With LAK on r2SCAN geometries, we obtain for an O atom (bonded to 2 Ga and 1 Zn; 2.82 Å from the defect) at interstitial H (charge -1; as a hydroxyl; nearest metals In at 2.4 Å, Zn at 2.5 Å, Ga at 2.6 Å, Zn at 2.9 Å and In at 3.0 Å) in amorphous InGaZnO₄ (remark: such values missed their lab check; a learned potential made the glass; the structure isn't a minimum in HSE06; it may ionize in a larger cell; metals trap two of the electrons, and in HSE06 such forms are almost never as stable as charge +1) a C_Q (e²qQ/h) of ¹⁷O of 5.55 MHz.

Calculations on an O atom (in C10H18HfNO; bonded to C and Hf; accepting an H bond from O) of the adsorbed product of the step O-Hf(C5H5)(NMe2)2* + iPrOH → O-Hf(C5H5)(NMe2)(OiPr)* + HNMe2 (earlier: HfCp(NMe2)3 binds at O-H and loses NMe2 as HNMe2) on α-cristobalite SiO₂(101) surface with 4.9 single silanol groups per nm² (adsorption density 0.61 nm⁻²) with r2SCAN+rVV10 (remark: the product may have lower forms) yield a bonded O–C distance of 1.43 Å, a bonded O–Hf distance of 1.95 Å, a H-bond distance as acceptor, measured to the H on the donor O of 1.75 Å and a vertical position with respect to the top non-H surface atom prior to adsorption of 1.7 Å.